Computed values

We ran r2SCAN on GaCuPdMg (No. 216) and found that its heat of formation is -0.43 eV per atom.
We ran LDA on SnCu (R-3m) and found that its heat of formation is 0.20 eV per atom.
When Al<sub>2</sub>Ga<sub>2</sub>In<sub>3</sub>P<sub>7</sub> (No. 160) is calculated with LDA (remark: doubtful: it includes the strain energy of another functional's geometry), the heat of formation is -0.34 eV per atom.
We ran MACE-MPA-0 (machine-learned potential) on ordered CsNaMg<sub>0.5</sub>Zn<sub>0.5</sub>O<sub>2</sub> (No. 5) and found that its heat of formation is -1.63 eV per atom.
When Rb<sub>4</sub>H<sub>4</sub>TeS<sub>3</sub> (No. 8) is calculated with MS1 (remark: doubtful: it includes the strain energy of another functional's geometry), the heat of formation is -0.66 eV per atom.
When ZrSrSb (No. 139) is calculated with LDA (remark: doubtful: it includes the strain energy of another functional's geometry), the heat of formation is -0.74 eV per atom.
We ran mBEEF on Hg4BiSb7 (P3m1) and found that its heat of formation is 0.02 eV per atom.
We ran PET-OMat-S (machine-learned potential) on MoGaAs (P4/nmm) and found that its heat of formation is -0.19 eV per atom.
When CuRh<sub>2</sub>Ba (No. 166) is calculated with r²SCAN+D3(BJ), the heat of formation is -0.08 eV per atom.
When NiCuTe (P4/nmm) is calculated with PBEsol, the heat of formation is -0.09 eV per atom.
When RuSi (No. 216) is calculated with PET-OMat-S (machine-learned potential), the heat of formation is 0.30 eV per atom. Experimentally, RuSi (phase not stated) has a formation enthalpy of -67 kJ/mol (298 K).
We ran r2SCAN on Ga<sub>3</sub>La<sub>2</sub>Ba (No. 123) and found that its heat of formation is -0.53 eV per atom.
We ran PET-OMat-S (machine-learned potential) on Zn<sub>6</sub>Ti<sub>2</sub>Sc (No. 191) and found that its heat of formation is -0.24 eV per atom.
When RuNb<sub>3</sub>CN<sub>3</sub> (No. 6) is calculated with HSE06, the heat of formation is -0.67 eV per atom.
We ran PET-OMat-S (machine-learned potential) on PtTi<sub>3</sub> (No. 194) and found that its heat of formation is -0.48 eV per atom.
We ran r²SCAN+SOC on ordered Ca<sub>0.2</sub>Ba<sub>0.8</sub>Se<sub>0.6</sub>S<sub>0.4</sub> (No. 8) (remark: doubtful: it includes the strain energy of another functional's geometry) and found that its heat of formation is -2.36 eV per atom.
When Ca2LaSi6 (P6/mmm) is calculated with PET-OMat-S (machine-learned potential), the heat of formation is -0.41 eV per atom.
When HgCd<sub>2</sub>S<sub>3</sub> (No. 186) is calculated with LDA (remark: doubtful: it includes the strain energy of another functional's geometry), the heat of formation is -0.53 eV per atom.
We ran LDA on HgZn<sub>2</sub>Se<sub>2</sub>Te (No. 8) and found that its heat of formation is -0.40 eV per atom.
We ran HSE06 on PtSrP (No. 187) (remark: doubtful: it includes the strain energy of another functional's geometry) and found that its heat of formation is -1.19 eV per atom.
When OsRe<sub>7</sub> (No. 187) is calculated with r2SCAN, the heat of formation is -0.03 eV per atom.
We ran HSE06 on Rh<sub>2</sub>MgO<sub>6</sub> (No. 162) and found that its heat of formation is -0.80 eV per atom.
We ran LAK on SbFeO<sub>3</sub> (No. 6) (remark: not the ground state; doubtful: it includes the strain energy of another functional's geometry) and found that its heat of formation is -1.58 eV per atom.
When Zr<sub>3</sub>MgSr<sub>2</sub>N<sub>6</sub> (No. 12) is calculated with SCAN (remark: doubtful: it includes the strain energy of another functional's geometry), the heat of formation is -1.56 eV per atom.
We ran SevenNet-0 (machine-learned potential) on ordered Ba<sub>0.25</sub>Sr<sub>0.75</sub>ClBr (No. 107) and found that its heat of formation is -2.44 eV per atom.
When SnPbAs<sub>2</sub> (No. 122) is calculated with r2SCAN (remark: doubtful: it relaxed to a cell whose proportions differ from the given one's by over 8%), the heat of formation is 0.03 eV per atom.
When AgTiBr<sub>6</sub> (No. 2) is calculated with PBEsol, the heat of formation is -0.91 eV per atom.
When AgWTaTi (No. 99) is calculated with HSE06 (remark: doubtful: it includes the strain energy of another functional's geometry), the heat of formation is 0.13 eV per atom.
When HfMgN<sub>2</sub> (No. 156) is calculated with SevenNet-0 (machine-learned potential), the heat of formation is -1.40 eV per atom.
We ran PBEsol on Hf<sub>2</sub>PbSnO<sub>6</sub> (No. 160) and found that its heat of formation is -2.56 eV per atom.
We ran r2SCAN on Pb<sub>2</sub>TeCl<sub>2</sub> (No. 164) and found that its heat of formation is -0.99 eV per atom.
We ran TM on Mg<sub>6</sub>Ca<sub>3</sub>Sr<sub>2</sub>Ba (No. 12) and found that its heat of formation is -0.04 eV per atom.